Formula, Symmetry, System, Method, M_tot(host cell + one Si atom) − M_tot(host cell) [μB]
La4Pd3Sn, Pmm2, Si_i defect, r²SCAN, 0.00
Ca4Pd3Cu, Pmm2, Si_i defect, r²SCAN, 0.00